DFT results

Formula & Case & Functional & Remark & Energy change on desorption of both gaseous products [eV] \\
\hline
GaN(0001), with NH2 on three in four of the top Ga atoms and NH3 on the rest & etch step *Ga + *NH2 + HF(g) + H2O(g) → *Ga-F + H2O(g) + NH3(g) (HF turning NH2 into NH3, with H2O as the proton's relay), 1.05 nm² cell & r2SCAN+rVV10 & not checked against measurements; includes a rearrangement after desorption; the polar slab has an unscreened field & -0.95 \\